DFT results

## w-GaN with 4.17% P on the anion sublattice, fully relaxed Ga₄₈P₂N₄₆ supercell
r2SCAN meta-GGA results
remark: not checked against measurements
kt²: 1.2 %

## wurtzite ZnO with Ca on 8.33% of the cation sites, (0001) film at +2% biaxial strain, one quasi-random Zn44Ca4O48 cell
r2SCAN+rVV10 results
remark: not checked against measurements
kt²: 19.4 %

## wurtzite-type AlN with beryllium substituted on 4.17% and silicon on 4.17% of the cation sites, fully relaxed Al₄₄Be₂Si₂N₄₈ supercell, one special quasi-random structure
r2SCAN meta-GGA results
remark: the same calculation in r2SCAN+rVV10 missed its lab check
kt²: 5.9 %

## Ga-doped wurtzite Al₀.₇₅Sc₀.₂₅N with Ga on 8.33% of cation sites, (0001) growth plane, 0% biaxial strain, disorder represented by a single quasi-random Al₃₂Sc₁₂Ga₄N₄₈ supercell
GGA-PBEsol results
remark: the same calculation in r2SCAN+rVV10 missed its lab check
kt²: 15.7 %

## wurtzite GaN with substitutional Zn on 12.5% of cations, charge-compensated by N vacancies on 4.17% of the N sublattice, fully relaxed Ga₄₂Zn₆N₄₆ supercell, one special quasi-random structure
r2SCAN+rVV10 results
remark: not checked against measurements
kt²: 1.9 %

## Mg-doped wurtzite BeO with Mg on 8.33% of cation sites, fully relaxed Be₄₄Mg₄O₄₈ supercell, one special quasi-random structure
GGA-PBEsol results
remark: not checked against measurements
kt²: 2.0 %

## wurtzite GaN with La on 16.7% of the cation sites, (0001) film at -1% biaxial strain, one quasi-random Ga40La8N48 cell
r2SCAN+rVV10 results
remark: not checked against measurements
kt²: 1.6 %

## B-doped wurtzite Al₀.₆₇Sc₀.₃₃N with B on 16.7% of cation sites, (0001) growth plane, -1% biaxial strain, disorder represented by a single quasi-random Al₂₄Sc₁₆B₈N₄₈ supercell
GGA-PBEsol results
remark: the same calculation in r2SCAN+rVV10 missed its lab check
kt²: 14.6 %

## wz-GaN with Sc on 41.7% of all cation sites, added plane by plane to adjacent (0001) layers, fully relaxed Ga₂₈Sc₂₀N₄₈ supercell
DFT-LDA results
remark: not checked against measurements
kt²: 4.3 %

## wurtzite Al0.75Sc0.25N with Mg on 8.33% of the cation sites and Zr on 8.33% of the cation sites, stress-free, one quasi-random Al28Sc12Zr4Mg4N48 cell
r2SCAN meta-GGA results
remark: the same calculation in r2SCAN+rVV10 missed its lab check
kt²: 22.4 %

## Y-doped wurtzite GaN with Y on 33.3% of cation sites, (0001) growth plane, +1% biaxial strain, disorder represented by a single quasi-random Ga₃₂Y₁₆N₄₈ supercell
r2SCAN+rVV10 results
remark: not checked against measurements
kt²: 12.5 %

## wurtzite Al₀.₇₅Sc₀.₂₅N with zirconium substituted on 6.25% of cation sites and a compensating cation-vacancy concentration of 2.08% of cation sites, fully relaxed Al₃₂Sc₁₂Zr₃N₄₈ supercell, one special quasi-random structure
HSE06 hybrid DFT results
remark: the same calculation in r2SCAN+rVV10 missed its lab check
kt²: 21.0 %

## Sc-doped wurtzite GaN with Sc on 8.33% of cation sites, (0001) growth plane, -3% biaxial strain, disorder represented by a single quasi-random Ga₄₄Sc₄N₄₈ supercell
GGA-PBEsol results
remark: not checked against measurements
kt²: 0.5 %

## wurtzite AlN with Ga on 4.17% of the cation sites and Y on 4.17% of the cation sites, stress-free, one quasi-random Al44Ga2Y2N48 cell
HSE06 hybrid DFT results
remark: the same calculation in r2SCAN+rVV10 missed its lab check
kt²: 7.6 %

## wz-AlN with In on 8.33% of all cation sites, added plane by plane to adjacent (0001) layers, fully relaxed Al₄₄In₄N₄₈ supercell
r2SCAN+rVV10 results
remark: this method missed its lab check
kt²: 6.1 %

## wurtzite-type AlN with zinc substituted on 8.33% and silicon on 8.33% of the cation sites, (0001) growth plane, +1% biaxial strain, disorder represented by a single quasi-random Al₄₀Zn₄Si₄N₄₈ supercell
r2SCAN meta-GGA results
remark: the same calculation in r2SCAN+rVV10 missed its lab check
kt²: 7.1 %